[HISS+SOC] F5 Fr2 O1 V1 [I4mm, tetragonal], (100) surface, 12.7 Å film: ionization potential (IP) = 9.46 eV
[r2SCAN] Bi1 Cu1 F2 S1 [Cmcm, orthorhombic], (100) surface, 3.8 Å film: ionization potential (IP) = 5.73 eV
[r2SCAN] Cd1 F2 [P42/mnm, tetragonal], (110) surface, 10.8 Å film: ionization potential (IP) = 8.20 eV; vs experiment: Cd1 F2 (Fm-3m): ionisation energy 11.7 eV (photoemission threshold, Ar-sputtered and annealed surface, UPS)
[r2SCAN] Si3 Sn1 [Pmmn, orthorhombic], (100) surface, 6.0 Å film, hydrogen-capped: ionization potential (IP) = 4.97 eV
[r2SCAN] beta-BaZrF6, (110) surface, 9.5 Å film: ionization potential (IP) = 8.81 eV
[HSE06] Cl5 Fr2 O1 Ta1 [I4mm, tetragonal], (100) surface, 7.1 Å film: ionization potential (IP) = 7.58 eV
[HSE06@PBE] Ge1 Se1 Sn1 Te1 [R3m, rhombohedral], (11-20) surface, 8.4 Å film: ionization potential (IP) = 5.04 eV
[PBEsol] Bi1 Ca1 Cu1 [P63mc, hexagonal], (10-10) surface, 8.0 Å film: ionization potential (IP) = 3.87 eV
[PBEsol] Bi1 Ca2 Na3 O6 [Fddd, orthorhombic], (001) surface, 14.9 Å film: ionization potential (IP) = 4.24 eV
[HISS] Al1 Cl6 In1, S-on-Cl substitution in a sheet, 1 in 24 (remark: doubtful): ionization potential (IP) = 8.83 eV
[r²SCAN+D3(BJ)-ATM] W2Mo3S2Se8 [Cm], sheet, 2 layers: ionization potential (IP) = 5.33 eV
[HSE12s] InAl2NP2 [Imm2], (100) surface, 9.4 Å film: ionization potential (IP) = 6.01 eV
[HSE06] Ca2 Sn1 Te3 [P-3m1, trigonal], (11-20) surface, 13.4 Å film: ionization potential (IP) = 4.57 eV
[HISS] Np1 O2 [Fm-3m, cubic], (110) surface, 5.6 Å film: ionization potential (IP) = 5.14 eV
[r2SCAN] Al1 Cu2 Fe1 O4 [P-3m1, trigonal], (10-10) surface, 7.3 Å film: ionization potential (IP) = 4.87 eV
[r2SCAN] In2 O5 Sr2 [C2/m, monoclinic], (100) surface, 4.8 Å film: ionization potential (IP) = 4.01 eV